Computed values

scalar-relativistic MP2 predicts that the Se–Ru pair (neutral atoms, isolated) (lowest electronic state found, relative to the separated-atom limit) (remark: not checked against measurements) has a V(r = 2 Å) of -3.268 eV. scalar-relativistic CCSD(T) gives the Al–Sb pair (neutral atoms, isolated) (lowest electronic state found, relative to the separated-atom limit) (remark: not checked against measurements) a V(r = 0.2 Å) of 11641.8 eV, a V(r = 0.25 Å) of 7179.8 eV, a V(r = 0.3 Å) of 4781.1 eV, a V(r = 0.35 Å) of 3331.6 eV, a V(r = 0.45 Å) of 1698.3 eV and a V(r = 0.5 Å) of 1255.8 eV.